Simulation summary

Compound	Symmetry	Case	experiment	Functional	Remark	Result
orthorhombic ZnSn<sub>2</sub>O<sub>5</sub>	Cmcm	-	-	r²SCAN	the crystal is unstable	energy required to liberate one O<sub>2</sub> molecule 5.27 eV per molecule
cubic NiPd<sub>7</sub>	Fm-3m	u: 4.5, double counting: fixed, bands: pbesol, kelvin: 600	-	PBEsol+DMFT at 600 K with U = 4.5 eV and a fixed double counting, paramagnetic	-	energy gap from paramagnetic DMFT 0.0 eV; effective mass enhancement from dynamical mean-field theory 1.43; coefficient of the T-linear electronic heat capacity per formula unit in DMFT 63.0 mJ/(mol K²); largest long-time local moment (z component, paramagnetic DMFT) 0.68 μ_B; largest DMFT instantaneous on-site magnetic moment (z component) 1.12 μ_B
tetragonal Mn<sub>5</sub>Al	P4/mmm	-	-	r²SCAN	-	theoretical density 5.96 g/cm³; energy relative to competing phases 38 meV/atom; atomization energy per atom 3.38 eV per atom; DOS at the Fermi level 0.67 per eV per atom
tetragonal CaMnC	P4/nmm	-	-	r²SCAN	-	r²SCAN-calculated μ_0M_s 0.00 T
orthorhombic MgCoGa(011) surface	Cmcm	-	-	r²SCAN	-	work function φ 3.74 eV
monoclinic LiMn<sub>10</sub>O<sub>20</sub>	C2/c	-	-	r²SCAN+U	-	theoretical density 4.34 g/cm³; energy relative to competing phases 56 meV/atom
monoclinic V<sub>2</sub>Cr<sub>2</sub>C<sub>3</sub>	C2/m	-	-	r²SCAN	-	shear elastic modulus 137 GPa; E-modulus 334 GPa
monoclinic HgCdSeS	Cc	-	-	r²SCAN+rVV10	-	theoretical density 6.53 g/cm³; energy relative to competing phases 41 meV/atom; atomization energy per atom 2.44 eV per atom
monoclinic In<sub>2</sub>Te<sub>2</sub>Se	Cc	-	-	r²SCAN+rVV10	-	theoretical density 5.52 g/cm³; energy relative to competing phases 11 meV/atom; atomization energy per atom 3.09 eV per atom
CsCrN2	Fd-3m	(331) surface	-	r²SCAN	-	work function φ 1.98 eV
Y6In3O	Cmc21	-	-	r²SCAN	-	bulk modulus 57 GPa
orthorhombic iron diantimonide	Pnnm	-	formation enthalpy = -0.0522 eV/atom (298 K)	r²SCAN	-	formation enthalpy 0.07 eV per atom